Computed values

r2SCAN+U run on MnPtTeO₆ in P-31c, No. 163, at 300 K finished: 50% quantile of the κ_L-weighted phonon frequency distribution for a 100 nm grain size = 91 cm⁻¹, 90% quantile of the κ_L-weighted phonon frequency distribution for a 100 nm grain size = 218 cm⁻¹
r2SCAN run on TiIrZnAl in F-43m, No. 216, at 600 K finished: 50% quantile of the κ_L-weighted phonon frequency distribution for a 100 nm grain size = 76 cm⁻¹, 90% quantile of the κ_L-weighted phonon frequency distribution for a 100 nm grain size = 278 cm⁻¹
r2SCAN+rVV10 run on WMoS4 in P-3m1, at 300 K finished: 50% quantile of the κ_L-weighted phonon frequency distribution for a 100 nm grain size = 117 cm⁻¹, 90% quantile of the κ_L-weighted phonon frequency distribution for a 100 nm grain size = 173 cm⁻¹
r2SCAN+rVV10 run on BaCuScTe₂Se in Cmcm, No. 63, at 300 K finished: 50% quantile of the κ_L-weighted phonon frequency distribution for a 100 nm grain size = 49 cm⁻¹, 90% quantile of the κ_L-weighted phonon frequency distribution for a 100 nm grain size = 130 cm⁻¹
r2SCAN run on α-zinc phosphate in C2/c, No. 15, at 600 K finished: 50% quantile of the κ_L-weighted phonon frequency distribution for a 100 nm grain size = 52 cm⁻¹, 90% quantile of the κ_L-weighted phonon frequency distribution for a 100 nm grain size = 194 cm⁻¹
r2SCAN+U+rVV10 run on Fr₂VCl₆ in I4/mmm, No. 139, at 300 K finished: 50% quantile of the κ_L-weighted phonon frequency distribution for a 100 nm grain size = 26 cm⁻¹, 90% quantile of the κ_L-weighted phonon frequency distribution for a 100 nm grain size = 52 cm⁻¹
r2SCAN run on B-type gadolinium pyrosilicate, at 300 K finished: 50% quantile of the κ_L-weighted phonon frequency distribution for a 100 nm grain size = 70 cm⁻¹, 90% quantile of the κ_L-weighted phonon frequency distribution for a 100 nm grain size = 248 cm⁻¹
r2SCAN run on RuSiP₃O₁₁ in R-3c, No. 167, at 600 K finished: 50% quantile of the κ_L-weighted phonon frequency distribution for a 100 nm grain size = 61 cm⁻¹, 90% quantile of the κ_L-weighted phonon frequency distribution for a 100 nm grain size = 313 cm⁻¹
r2SCAN run on Ho₂O₂(CN₂) in P-3m1, No. 164, at 600 K finished: 50% quantile of the κ_L-weighted phonon frequency distribution for a 100 nm grain size = 88 cm⁻¹, 90% quantile of the κ_L-weighted phonon frequency distribution for a 100 nm grain size = 186 cm⁻¹
r2SCAN+rVV10 run on yttrium thiophosphate in P-1, No. 2, at 600 K finished: 50% quantile of the κ_L-weighted phonon frequency distribution for a 100 nm grain size = 41 cm⁻¹, 90% quantile of the κ_L-weighted phonon frequency distribution for a 100 nm grain size = 161 cm⁻¹
r2SCAN run on BaCa2Y6O12 in P-6, at 600 K finished: 50% quantile of the κ_L-weighted phonon frequency distribution for a 100 nm grain size = 82 cm⁻¹, 90% quantile of the κ_L-weighted phonon frequency distribution for a 100 nm grain size = 234 cm⁻¹
r2SCAN run on double perovskite Sr₂ScTaO₆ in P2₁/c, No. 14, at 600 K finished: 50% quantile of the κ_L-weighted phonon frequency distribution for a 100 nm grain size = 73 cm⁻¹, 90% quantile of the κ_L-weighted phonon frequency distribution for a 100 nm grain size = 331 cm⁻¹
r2SCAN run on LaInS3 in Pnma, at 300 K finished: 50% quantile of the κ_L-weighted phonon frequency distribution for a 100 nm grain size = 56 cm⁻¹, 90% quantile of the κ_L-weighted phonon frequency distribution for a 100 nm grain size = 160 cm⁻¹
r2SCAN+U run on Co₃Cr₄(PO₄)₆ in P-1, No. 2, at 300 K finished: 50% quantile of the κ_L-weighted phonon frequency distribution for a 100 nm grain size = 81 cm⁻¹, 90% quantile of the κ_L-weighted phonon frequency distribution for a 100 nm grain size = 249 cm⁻¹
r2SCAN run on SrCaAl₂Si₂N₆ in P1, No. 1, at 600 K finished: 50% quantile of the κ_L-weighted phonon frequency distribution for a 100 nm grain size = 105 cm⁻¹, 90% quantile of the κ_L-weighted phonon frequency distribution for a 100 nm grain size = 521 cm⁻¹
r2SCAN run on Sr₂CrN₃ in P-1, No. 2, at 300 K finished: 50% quantile of the κ_L-weighted phonon frequency distribution for a 100 nm grain size = 72 cm⁻¹, 90% quantile of the κ_L-weighted phonon frequency distribution for a 100 nm grain size = 219 cm⁻¹
r2SCAN run on Ba₂SrIn₂O₆ in I4/mmm, No. 139, at 300 K finished: 50% quantile of the κ_L-weighted phonon frequency distribution for a 100 nm grain size = 77 cm⁻¹, 90% quantile of the κ_L-weighted phonon frequency distribution for a 100 nm grain size = 460 cm⁻¹
r2SCAN+U run on ZrVO4 in C2/m, at 600 K finished: 50% quantile of the κ_L-weighted phonon frequency distribution for a 100 nm grain size = 82 cm⁻¹, 90% quantile of the κ_L-weighted phonon frequency distribution for a 100 nm grain size = 470 cm⁻¹
r2SCAN run on Pd₂Sc₂O₇ in Fd-3m, No. 227, at 600 K finished: 50% quantile of the κ_L-weighted phonon frequency distribution for a 100 nm grain size = 87 cm⁻¹, 90% quantile of the κ_L-weighted phonon frequency distribution for a 100 nm grain size = 265 cm⁻¹
r2SCAN+rVV10 run on TlLuTe₂ in R-3m, No. 166, at 300 K finished: 50% quantile of the κ_L-weighted phonon frequency distribution for a 100 nm grain size = 33 cm⁻¹, 90% quantile of the κ_L-weighted phonon frequency distribution for a 100 nm grain size = 114 cm⁻¹
r2SCAN run on Al₂SnO₄F₂ in Pnma, No. 62, at 600 K finished: 50% quantile of the κ_L-weighted phonon frequency distribution for a 100 nm grain size = 84 cm⁻¹, 90% quantile of the κ_L-weighted phonon frequency distribution for a 100 nm grain size = 346 cm⁻¹
r2SCAN run on olivine iron germanium sulfide, at 300 K finished: 50% quantile of the κ_L-weighted phonon frequency distribution for a 100 nm grain size = 57 cm⁻¹, 90% quantile of the κ_L-weighted phonon frequency distribution for a 100 nm grain size = 133 cm⁻¹
r2SCAN run on Sm₂ZrS₅ in Pnma, No. 62, at 600 K finished: 50% quantile of the κ_L-weighted phonon frequency distribution for a 100 nm grain size = 52 cm⁻¹, 90% quantile of the κ_L-weighted phonon frequency distribution for a 100 nm grain size = 144 cm⁻¹
r2SCAN+U run on CoTiTeO₆ in P-31c, No. 163, at 600 K finished: 50% quantile of the κ_L-weighted phonon frequency distribution for a 100 nm grain size = 86 cm⁻¹, 90% quantile of the κ_L-weighted phonon frequency distribution for a 100 nm grain size = 296 cm⁻¹